Computed values

Formula & Space group & Case & Theory & DOS near E$_F$ (about ±0.4 eV) [states/eV per atom] \\
\hline
TiTaCN & R3m & Bi substituting for Ta, 1 in 7 & r2SCAN+D3(BJ)-ATM & 0.301 \\
Pd6Si2Ge & P3 & neutral Pd vacancy (4-fold site), 27-atom cell & DFT (PBEsol) & 0.232 \\
ZrTi2N3 & P-3m1 & - & rSCAN & 0.378 \\
cubic ordered Hf$_{0.5}$Zr$_{0.5}$W$_2$ & F$\bar{4}$3m & - & DFT (PBE) & 0.480 \\